Calculated properties

[r²SCAN] LuThNi10 [Pmmm, orthorhombic] (remark: 39% if the elements aren't told apart): share of the equilibrium shape on its main form of face = 27 %
[revTPSS] Sr2LaPt [P4/nmm, tetragonal], hydrogen interstitial (remark: in a cell of 16 atoms): binding energy of one added H atom = 0.85 eV, volume that one added H atom takes up = -1.6 Å³
[r2SCAN+rVV10] Ba4LaS5 [I4/m]: density = 4.59 g/cm³, energy above competing phases = 32 meV/atom, cohesive energy = 5.26 eV/atom, states at Fermi level = 0.26 per eV per atom
[an optimally tuned hybrid (PBE-based)] silver metasilicate [P212121, orthorhombic]: tuned share of exact exchange at short range = 37.7 %, spread of the Wannier function that it's tuned on = 0.81 Å²
[r2SCAN+U] CoAs2O6 [P-31m], (0001) surface: adsorption energy of H on an anion = 0.13 eV
[HSE06] PbGeO4 [I41/a, tetragonal]: calculated band gap = 1.22 eV
[the study of a defect in HSE06 (with r2SCAN+rVV10's lattice and size correction)] B1 lead monosulfide, hydrogen interstitial: formation energy of interstitial H⁺ at the valence-band top, from H2 gas, by HSE06 = 1.07 eV
[RPBE] ordered TiGe1.5Si0.5 [C2221, orthorhombic], compare: mixture: volume in RPBE = 16.01 Å³ per atom, formation energy in RPBE = -0.396 eV per atom
[r2SCAN+rVV10] ordered Mg0.5Cd0.5Te [P-4m2, tetragonal] (remark: without LO-TO splitting): highest zone-center phonon = 260 cm⁻¹
[an optimally tuned hybrid with spin-orbit coupling] GeSiO4 [P3121]: calculated band gap = 8.51 eV
[r2SCAN+rVV10] AgSn2As3 [Cc, monoclinic]: bulk modulus = 59 GPa
[r2SCAN+rVV10] Ag6Au5 [C2/m, monoclinic]: volume = 17.7 Å³ per atom
[r²SCAN] Cu5O2(PO4)2 [P-1, triclinic]: calculated band gap = 1.07 eV
[r²SCAN] (311) Th2Ir6B surface [Fm-3m, cubic]: work function = 4.04 eV
[r²SCAN] Cu2HgSiS4 [Pmn21, orthorhombic], neutral copper vacancy, Cu-rich: formation energy = 0.50 eV
[r2SCAN+rVV10] PrAuSb2 [P4/nmm, tetragonal], neutral gold vacancy, Au-rich: formation energy = 0.39 eV